Crystal; Symmetry; System; Method; Remark; Result
WPt2; Immm; point defect Ca_Pt, 10% Ca-doped; LDA; -; density of states within about 0.4 eV of the Fermi energy 0.656 states/eV per atom
AuBi2Te; R-3m; neutral Au-on-Bi antisite, 28-atom cell; vdW-DF; -; density of states within about 0.4 eV of the Fermi energy 0.515 states/eV per atom
IrAsSe; P2_13; -; MS2; -; theoretical VBM–CBM gap 1.40 eV
Hf4TiN5; I4/m; (001) surface, 6.7 Å film; r²SCAN; -; density of states within about 0.2 eV of the Fermi energy 0.324 states/eV per atom
MnRhAs; P6_3mc; (11-20)-oriented surface, t_film = 8.1 Å; PBEsol+DMFT; -; "largest screened d-shell local moment in the paramagnetic phase 3.691 μ_B; highest instantaneous on-site magnetic moment of the d electrons 3.816 μ_B"
MgCd5S6; P3m1; neutral Cd vacancy (site 3 of 5), 48-atom cell; r2SCAN+D4; -; "theoretical largest gap near EF 1.652 eV; theoretical HOMO-LUMO energy gap ΔEHL 0.000 eV"
HfCu2; I4/mmm; (110)-oriented surface, t_film = 6.9 Å; r²SCAN; -; "nearest-neighbor distance averaged over all atoms 2.624 angstrom; geometric slab thickness excluding atomic radii 4.770 angstrom; closest atom–atom distance 2.583 angstrom"
Y6RhZn5; Cmmm; (010)-oriented surface, t_film = 7.4 Å; r²SCAN; -; surface formation energy 1.21 J/m2
PdPS; P2_13; (001)-oriented surface, t_film = 14.5 Å; LDA; -; work function 5.44 eV
Ta6Nb; R-3; -; r²SCAN; -; "lattice constant a 12.36 angstrom; cell length c 2.864 angstrom"
RbPtO6I; P312; (11-20)-oriented surface, t_film = 10.4 Å; r²SCAN; -; ionization energy 6.38 eV
B2PSb; R3m; point defect As_P (site 2 of 2), sublattice concentration 1/18; SOGGA; -; theoretical HOMO-LUMO energy gap ΔEHL 0.198 eV
Sn2GeTe2Se2; C2/m; -; PET-OMAD-S (machine-learned potential); -; average volume per atom 27.4 Å^3/atom
Fe6Ga2Al; C2/m; (100) surface, 5.9 Å film; r²SCAN; -; theoretical VBM–CBM gap 0.00 eV
FrLiMgTe2; I-4m2; (100)-oriented surface, t_film = 13.9 Å; r2SCAN+D3(BJ)-ATM; -; surface formation energy 0.52 J/m2
V12Ga3Sn; Pmmm; point defect Vac_Ga[0] (site 1 of 2), supercell size: 32 atoms; r²SCAN; -; density of states within about 0.4 eV of the Fermi energy 1.238 states/eV per atom
RbCuFCl2; I4/mcm; (100) surface, 3.6 Å film; HSE12s; doubtful: the k-mesh, or the interpolation on it, may be too coarse; density of states within about 0.2 eV of the Fermi energy 0.229 states/eV per atom
InSbS3; C2/m; freestanding sheet, 2-layer; rVV10; -; hole effective mass mh* harmonically averaged over directions 0.798 m0
ScPS4; P-1; -; PET-OMAD-S+D3(BJ) (machine-learned potential); -; average volume per atom 19.8 Å^3/atom
Pd9Ag2Sn; P4/mmm; point defect He_i[0], 24-site supercell, all Δμ = 0 relative to the elemental phases; r2SCAN+SOC; doubtful: it includes the strain energy of another functional's geometry; defect formation energy 3.27 eV
Ag4Cu4PO5; C2; large pair separation; r2SCAN+D3(BJ)-ATM; doubtful: the cells may be in different spin or electronic states, so their differences needn't come from the stated change; "density of states within about 0.4 eV of the Fermi energy 0.280 states/eV per atom; pairwise interaction energy ΔE_int (positive = repulsive) -0.722 eV"
BaTa2O6; P-31m; -; GGA-PBEsol; -; "hole effective mass mh* harmonically averaged over directions 1.057 m0; modulus of rigidity (Hill average) 38.18 GPa; isotropic Young's modulus in the Voigt–Reuss–Hill (VRH) scheme 101.1 GPa; elastic stiffness coefficient c11 220.2 GPa; elastic stiffness coefficient c12 118.5 GPa; elastic stiffness coefficient c13 52.19 GPa"
MgPb2SSe2; Imm2; (100) surface, 8.1 Å film; r²SCAN; -; surface formation energy 0.42 J/m2
CoAu5In4; Cm; (010)-oriented surface, t_film = 8.8 Å; HSE; doubtful; work function 4.32 eV